HSE12 gives hexagonal TiO (P-62m, No. 189) (+1.5% biaxial strain in the (0001) plane) a density of states N(E) averaged over approximately EF ± 0.2 eV of 0.057 states/eV per atom, an E(ε) − E(0) of 6.664 meV per atom and an average in-plane stress (tensile positive) of 7.278 GPa. HSEsol gives BaSr (P-6m2) a density of states N(E) averaged over approximately EF ± 0.2 eV of 1.235 states/eV per atom and a ⟨vF⟩ of 2.742 10⁵ m/s. SCAN gives rhombohedral SiSn (R-3m, No. 166) a density of states N(E) averaged over approximately EF ± 0.2 eV of 0.212 states/eV per atom and a ⟨vF⟩ of 4.567 10⁵ m/s. mBEEF gives trigonal TaMo4CN4 (P3m1, No. 156) a density of states N(E) averaged over approximately EF ± 0.2 eV of 0.383 states/eV per atom. r2SCAN meta-GGA predicts that Mg3Rh2Au (Cmmm) has a density of states N(E) averaged over approximately EF ± 0.2 eV of 0.233 states/eV per atom, an intraband plasma frequency ωp (isotropic average) of 5.015 eV and a direction-averaged ρλ of 17.01 10⁻¹⁶ Ω m². DFT (PBEsol) predicts that NbVB8 (C2/m) (at 6 GPa) has a density of states N(E) averaged over approximately EF ± 0.2 eV of 0.296 states/eV per atom. DFT (PBEsol) gives tetragonal AgCu2Ga (P4/mmm, No. 123) (on the lattice of RhCu2Ga) a density of states N(E) averaged over approximately EF ± 0.2 eV of 0.276 states/eV per atom and a ⟨vF⟩ of 10.89 10⁵ m/s. DFT-LDA predicts that Nb4Cu (Fmmm) has a density of states N(E) averaged over approximately EF ± 0.2 eV of 0.907 states/eV per atom. TM predicts that cubic Mo3Rh (Pm-3n, No. 223) (on the lattice of Nb3Rh) has a density of states N(E) averaged over approximately EF ± 0.2 eV of 1.499 states/eV per atom. HSEsol gives A15 Cr3Si a density of states N(E) averaged over approximately EF ± 0.2 eV of 0.487 states/eV per atom. DFT (PBEsol) predicts that cubic OsPdAs (F-43m, No. 216) has a density of states N(E) averaged over approximately EF ± 0.2 eV of 0.411 states/eV per atom, a ⟨vF⟩ of 7.511 10⁵ m/s, a G_VRH of 82.98 GPa, a Young's modulus (Voigt–Reuss–Hill average) of 221.2 GPa, a stiffness matrix element C11 of 367.1 GPa and a stiffness matrix element C12 of 147.7 GPa. rMS-RPBEl gives Pd5Ag3 (Cmmm) (-0.8% uniaxial strain along [010]) a density of states N(E) averaged over approximately EF ± 0.2 eV of 0.822 states/eV per atom, an E(ε) − E(0) of 0.679 meV per atom and a uniaxial tensile stress (negative in compression) of -0.654 GPa. HSEsol predicts that tetragonal LaZn2P2 (I4/mmm, No. 139) (on the lattice of LaCu2P2) has a density of states N(E) averaged over approximately EF ± 0.2 eV of 0.267 states/eV per atom. TASK predicts that Zr2Nb2Zn (I4/mmm) has a density of states N(E) averaged over approximately EF ± 0.2 eV of 0.959 states/eV per atom. HSE06 hybrid DFT predicts that orthorhombic LaCeIr2Ga6 (Amm2, No. 38) (+2% biaxial strain in the (001) plane) has a density of states N(E) averaged over approximately EF ± 0.2 eV of 0.550 states/eV per atom, an E(ε) − E(0) of 4.346 meV per atom and an average in-plane stress (tensile positive) of 1.819 GPa. DFT-LDA gives trigonal SrPbCu2Sb2 (P-3m1, No. 164) a density of states N(E) averaged over approximately EF ± 0.2 eV of 0.198 states/eV per atom.